formula & case & method & remark & C 1s core-level binding energy (CLBE, from the surface's pre-adsorption vacuum level, aligned to one measured peak) [eV] \\
\hline
dried a-SiO$_2$ with strained, exposed Si atoms and 1.4 free OH groups per nm² & C atom (bonded to H and 2 N; C-N 1.33 Å) of intact adsorbed 1,2,4-triazole, 0.69 nm⁻² coverage & PBEsol ΔSCF on r2SCAN+rVV10 geometries & its lab check passed, but had no case like this; one small patch, and a learned potential made the glass; the surface is metastable, as it has a lower form; less sure, as electrons probably drifted into a level that the hole pulls down & 294.21 \\